Calculated properties

rhombohedral NaVI3 [R-3]
functional: r2SCAN
ρ: 4.46 g/cm³
energy above the lowest-energy combination of other phases: 48 meV atom⁻¹
E_coh: 2.97 eV per atom

triclinic Sr4ZnTiOs2O12 [P-1]
functional: r2SCAN+U
ρ: 7.02 g/cm³
energy above the lowest-energy combination of other phases: -10 meV atom⁻¹